GW (G0W0@PBE) run on C3Si (P-4m2, tetragonal), under biaxial strain of +2% in the (001) plane finished: calculated E_gap = 2.48 eV
GW (G0W0@PBE) run on HfSiO4 (R-3m, rhombohedral), under biaxial strain of +1.5% in the (0001) plane finished: calculated E_gap = 6.96 eV [expt.: unstrained HfSiO4 (amorphous): band gap 6.0 eV]
GGA-PBEsol run on Hf3PbBa2O9 (P4/mmm, tetragonal) finished: calculated E_gap = 3.41 eV
GGA-PBEsol run on WS2 (Fd-3m, cubic) finished: calculated E_gap = 0.00 eV [expt.: WS2 (P63/mmc): band gap 1.35 eV (indirect)]